Calculated properties

r2SCAN meta-GGA run on Au4 Hf1 Sn4 Zr2 [I-42m] finished: shear modulus μ = 42.3 GPa, E-modulus = 112 GPa, Poisson's ratio ν = 0.32, crystal density = 10.1 g/cc, bulk modulus of elasticity = 104 GPa, universal anisotropy index A^U = 0.39
r²SCAN+rVV10 run on S2 Zr1 [I4/m] finished: mean atoms-in-molecules (AIM) charge on Zr = 2.21 e, mean atoms-in-molecules (AIM) charge on S = -1.10 e